Calculated properties

additional F atom in a-Ti37Al27C36, mean value for the set of cells | r²SCAN (remark: not checked against measurements; a site's energy may be too low, if the glass itself settled; a cell of the glass isn't fully settled; a most stable site has a host atom moved to another place, and a lower one may have been missed; the glass itself settled at a site, which makes this unsure; a learned potential made the glass) | zero-point correction to the solution energy at the most stable site (from F2 gas): 0.02 eV